First-principles data

DFT-PBEsol run on Hf1 Mg1 O5 Ti1 (Cmc2₁, no. 36), +0.8% biaxial strain parallel to (001) finished: atomic volume = 12.3 Å³/atom
MACE-MPA-0 (machine-learned potential) run on Ca1 Cu1 O2 (Cmmm, no. 65), +3% biaxial strain parallel to (010) finished: atomic volume = 12.7 Å³/atom